Computed values

Zr₃AuS [#63] by r2SCAN meta-GGA -> DOS at EF 0.86 per eV per atom
Mn2PdAu [Pmmm] by r2SCAN meta-GGA -> DOS at EF 0.33 per eV per atom
CaPd2Bi3 [Pmc21] by r2SCAN+rVV10 -> DOS at EF 0.37 per eV per atom
La6Pt3Ge [P21/m] by r2SCAN meta-GGA -> DOS at EF 0.95 per eV per atom
Ta₂CrRh [#123] by r2SCAN meta-GGA -> DOS at EF 0.73 per eV per atom
TlPdPu2S4 [Cmcm] by r2SCAN meta-GGA -> DOS at EF 0.66 per eV per atom
Sr₂ZnGa [#11] by r2SCAN meta-GGA -> DOS at EF 0.59 per eV per atom
TaFeCoZn [F-43m] by r2SCAN meta-GGA -> DOS at EF 0.43 per eV per atom
UOs₃B₂ [#191] by r2SCAN meta-GGA -> DOS at EF 0.40 per eV per atom
BaEuMgSb2 [Cmc21] by r2SCAN+rVV10 -> DOS at EF 0.095 per eV per atom
BaIrSb₂ [#63] by r2SCAN+rVV10 -> DOS at EF 0.37 per eV per atom
Ti₃Nb₂B₆ [#65] by r2SCAN meta-GGA -> DOS at EF 0.30 per eV per atom
Sc₂Hf₃Si₄ [#14] by r2SCAN meta-GGA -> DOS at EF 0.59 per eV per atom
MgHfPt2Al2 [P-3m1] by r2SCAN meta-GGA -> DOS at EF 0.41 per eV per atom
Ni₃Ge₂ [#63] by r2SCAN meta-GGA -> DOS at EF 0.39 per eV per atom
LaY2Si4 [Immm] by r2SCAN meta-GGA -> DOS at EF 0.35 per eV per atom
LaRuAl [#62] by r2SCAN meta-GGA -> DOS at EF 0.56 per eV per atom
Fe2RhCu [P4/mmm] by r2SCAN meta-GGA -> DOS at EF 0.58 per eV per atom
Li2BaZn2Si2 [R-3m] by r2SCAN meta-GGA -> DOS at EF 0.27 per eV per atom
VMoTe4 [Cm] by r2SCAN+rVV10 -> DOS at EF 0.31 per eV per atom
ScZrMo₄ [#216] by r2SCAN meta-GGA -> DOS at EF 0.73 per eV per atom
Ag₂Au₉Sn [#123] by r2SCAN meta-GGA -> DOS at EF 0.33 per eV per atom
Zr₄PdC₂ [#63] by r2SCAN meta-GGA -> DOS at EF 0.50 per eV per atom
Ti5Rh6Pd [Immm] by r2SCAN meta-GGA -> DOS at EF 0.65 per eV per atom